Calculated properties

Task: estimate the r2SCAN+rVV10 on rescaled rev-vdW-DF2 geometries result for outward diffusion of N at the Al/Rh-terminated RhAl(110) surface (the most weakly bound atom of an adsorbed layer of 5.3 N atoms/nm² (4 per cell), with the others left on the surface, from its most stable site 2.15 to 4.3 Å deep to that up to 2.15 Å deep) (remark: not checked against measurements; not the effective barrier, as the route passes a lower minimum that would trap the atom).
Answer: transition-state energy relative to the initial state, excluding zero-point energy 0.80 eV

Q: What does RPBE on rescaled rev-vdW-DF2 geometries give for inward diffusion of O at the Si-terminated C54-TiSi2(111) surface (axes a < b < c, the most weakly bound atom of an adsorbed layer of 4.4 O atoms/nm² (3 per cell), with the others left on the surface, from its most stable site up to 2.15 Å deep to that 2.15 to 4.3 Å deep) (remark: not checked against measurements; the clean surface is partly reconstructed; metastable, as a structure with a displaced host atom lies lower; not the effective barrier, as the route passes a lower minimum that would trap the atom)?
A: The transition-state energy relative to the initial state, excluding zero-point energy is 1.32 eV.

Task: estimate the BEEF-vdW on rescaled rev-vdW-DF2 geometries result for outward diffusion of N at the Rh(110) surface (1.6 N atoms/nm², from its most stable site up to 2.15 Å deep to that on the surface) (remark: not checked against measurements; not the effective barrier, as the route passes a lower minimum that would trap the atom).
Answer: transition-state energy relative to the initial state, excluding zero-point energy 0.05 eV